| Compound | Symmetry | Case | Theory | Remark | Integrated p spin density inside the atomic PAW sphere [electrons] |
|---|---|---|---|---|---|
| ordered Hf0.5Zr0.5O2 | No. 7 | complex of Zr-site Al and Hf-site Sc (AlZr–ScHf), polar orthorhombic phase, Hf and Zr in alternate (001) planes, charge -1, spin 1/2, about C1 symmetry, nucleus: O with 2 Zr at 2.01 to 2.26 Å and 1 Hf at 2.13 Å, 2.63 Å from the atom with the most spin | HSE06 hybrid DFT | this charge is never the stable one | 0.052 |
| alpha-Al2O3 | R-3c | Rh on Al's site, charge +2, spin 1, about C1 symmetry, nucleus: O with 3 Al at 1.91 to 2.08 Å and 1 Rh at 1.94 Å, 1.94 Å from the atom with the most spin | HSE06 hybrid DFT | - | 0.055 |
| baddeleyite (zirconium oxide) | - | Zr-site Mn (MnZr), charge +2, spin 1/2, about C1 symmetry, nucleus: O with 3 Zr at 2.06 to 2.14 Å, 5.3 Å from the atom with the most spin | HSE06 hybrid DFT | the ground state is unsure; may be spin-contaminated | -0.062 |
| β-Ga2O3 | C2/m | Se on O's site, charge +1, spin 1/2, on the O site with 3 Ga at a mean 1.91 Å, about C1 symmetry, nucleus: O with 3 Ga at 1.85 to 1.93 Å, 3.26 Å from the atom with the most spin | HSE06 hybrid DFT | this charge is never the stable one | 0.026 |
| o-hafnium dioxide | No. 29 | complex of Hf-site Y and H at an interstitial site (Y_Hf–H_i), charge -1, spin 1/2, about C1 symmetry, nucleus: O with 2 Hf at 2.01 to 2.04 Å and 1 Y at 2.29 Å, 2.37 Å from the atom with the most spin | HSE06 hybrid DFT | this charge is never the stable one; the electron may be partly the host's own | 0.030 |
| wurtzite aluminum nitride | - | complex of Al-site Ti and Al-site Y (TiAl–YAl), charge 0, spin 1/2, about Cs symmetry, nucleus: N with 3 Al at 1.90 to 1.92 Å, 1 Ti at 2.05 Å and 1 Y at 2.90 Å, 2.05 Å from the atom with the most spin | HSE06 hybrid DFT | - | 0.006 |
| alpha-quartz SiO2 | P3221 | Cd on Si's site, charge +2, spin 2, about C2 symmetry, nucleus: O with 2 Si at 1.59 to 1.64 Å, 2.48 Å from the atom with the most spin, mean of 2 alike | HSE06 hybrid DFT | a lower, rearranged state exists; the ground state is unsure | 0.059 |